DFT results

Calculations on Hf2S6V (C2/m) ((010)-plane biaxial strain: +2.4%) with PBE+D3(BJ) yield a net spin moment of 0.11 μ_B/atom.
With LDA (VWN), we obtain for Fe3MnNiPt (P4mm) ((001)-plane biaxial strain: -2.25%) (remark: doubtful) a net spin moment of 0.96 μ_B/atom.
With PBEsol, we obtain for NbO4V (Cmmm) ((001)-plane biaxial strain: +1.2%) a net spin moment of 0.30 μ_B/atom.
With PBE+U, we obtain for F12Fe5Li (Cmmm) a net spin moment of 0.28 μ_B/atom.
With PBE, we obtain for GeMnO4 (Cmmm) ((001) plane strained biaxially by +2%, remaining dimensions unchanged) a net spin moment of 0.00 μ_B/atom.
With PBEsol, we obtain for CrS4Ta (Cmmm) (lattice fixed to that of CrTaSe4) a net spin moment of 0.47 μ_B/atom.
With PBE, we obtain for CrF6K2Mg (I4/mmm) (external pressure of 2.5 GPa) a net spin moment of 0.40 μ_B/atom.
Calculations on Ni (Fm-3m) with PBE yield a net spin moment of 0.59 μ_B/atom. As measured, Ni (Fm-3m) has a saturation moment per atom of 0.606 μB (fcc, 0 K).
Calculations on Hf2CoGeSi3 (Cmcm) with PBE yield a net spin moment of 0.00 μ_B/atom.
Calculations on B2Fe2Y (I4/mmm) with LDA yield a net spin moment of 0.26 μ_B/atom.
Calculations on F4LiMnNa (P4122) with r2SCAN yield a net spin moment of 0.00 μ_B/atom.
Calculations on CrGe14Re7 (Cm) with PBE yield a net spin moment of 0.04 μ_B/atom.
With PBE, we obtain for AgCo3 (Pmmm) a net spin moment of 1.25 μ_B/atom.
Calculations on Fe7Ni (C2/m) (+1.6% axial strain along [100] at fixed cross-section) with PBE yield a net spin moment of 2.26 μ_B/atom.
Calculations on AlLiNi3O5 (C2/m) with r2SCAN yield a net spin moment of 0.00 μ_B/atom.
With PBE, we obtain for MnFeTi4O8 (F-43m) (+2% biaxial strain in the (001) plane) a net spin moment of 0.42 μ_B/atom.
With revPBE, we obtain for YFe2 (P63/mmc) (+2.25% biaxial strain in the (0001) plane) a net spin moment of 1.08 μ_B/atom. Experiment gives unstrained YFe2 (phase not stated) a saturation moment per atom of 0.933 μB (4.2 K, crystalline compound).
Calculations on FeO8ScTa2 (Imm2) (lattice fixed to that of ScAlTa2O8) with PBE yield a net spin moment of 0.42 μ_B/atom.
Calculations on Li3V4FeO12 (C2) with r2SCAN yield a net spin moment of 0.15 μ_B/atom.
With PBE, we obtain for FeNiO2 (P3m1) (remark: doubtful) a net spin moment of 1.33 μ_B/atom.
With AM05, we obtain for CaCo2Ge2 (I4/mmm) (lattice fixed to that of CaPd2Ge2) a net spin moment of 0.21 μ_B/atom.
Calculations on FeLuO6Sr3 (R-3c) with PBE+U yield a net spin moment of 0.00 μ_B/atom.
Calculations on As2BaFe2O8 (R-3) with r2SCAN yield a net spin moment of 0.61 μ_B/atom.
With LDA, we obtain for Co5MnPd2 (P3m1) (remark: doubtful) a net spin moment of 0.83 μ_B/atom.
Calculations on ordered CoS0.5Se0.5 (C222) (lattice fixed to that of Fe2SSe) with r2SCAN yield a net spin moment of 0.00 μ_B/atom.
With PBE, we obtain for NbO6Pb2Ru (P4/mmm) ((001)-plane biaxial strain: -1.5%) a net spin moment of 0.11 μ_B/atom.
Calculations on CoFe2Pd (Cmcm) with LDA yield a net spin moment of 1.82 μ_B/atom.
With r2SCAN+rVV10, we obtain for S5SeSn2V (P3m1) (uniaxial strain ε = -2.4% along [1-100]) a net spin moment of 0.12 μ_B/atom.
With PBE, we obtain for an ultrathin sheet of S4TaTi a net spin moment of 0.11 μ_B/atom.
With PBE+U, we obtain for SrFe3O4 (R-3c) a net spin moment of 0.00 μ_B/atom.
With r2SCAN, we obtain for Cu3HfO4 (P2/m) (external pressure of 1.5 GPa) a net spin moment of 0.12 μ_B/atom.
With PBEsol, we obtain for CrHg2O4 (I4/mmm) a net spin moment of 0.14 μ_B/atom.